First-principles data

SrSn2O3 (strontium tin oxide) (Pnma) by r²SCAN → volume 19 Å³/atom